Calculated properties

MnGaTaO6 (P42nm); r2SCAN+U shifted to the HSE06 gap; refractive index perpendicular to the c axis at 589 nm: 2.40; index of refraction along c at a wavelength of 589 nm: 2.53
Rb3LiTl4Br8 (C2/m); r2SCAN+rVV10; ΔE_hull: 66 meV per atom; E_coh: 2.96 eV atom⁻¹; mass density: 4.97 g/cm³; spin-orbit-corrected formation energy per atom: -1.330 eV atom⁻¹
Ni7P4 (P-6m2, No. 187); r2SCAN; slope of ln(magnetic moment) vs. ln(volume): 5.48; hydrostatic bulk modulus: 194 GPa
PtZr4 (I4/mmm, No. 139); r2SCAN; mean Bader atomic volume of zirconium: 20.0 Å3; mean Bader atomic volume of platinum: 25.2 Å3
EuAsO3 (P21/m); r2SCAN; magnetization M: 1.24 μB per atom
Bi2CoNiO6 (P21/c, No. 14); HSE06; maximum absolute local magnetic moment on Ni (atomic-sphere integration): 1.65 μ_B; maximum absolute local magnetic moment on O (atomic-sphere integration): 0.11 μ_B
Cu2MgTe3 (P21/m, No. 11); r2SCAN+rVV10; N(E_F) with SOC: 0.27 per eV per atom
Al2Fe2IrPdTi2 (P-4m2, No. 115); r2SCAN; number of electrons in occupied 3d states per Ti atom: 2.8; normalized first moment of the occupied Ti 3d projected density of states about E_F: -2.49 eV; number of electrons in occupied 3d states per Fe atom: 7.0; normalized first moment of the occupied Fe 3d projected density of states about E_F: -1.55 eV; number of electrons in occupied 5d states per Ir atom: 8.0; normalized first moment of the occupied Ir 5d projected density of states about E_F: -3.80 eV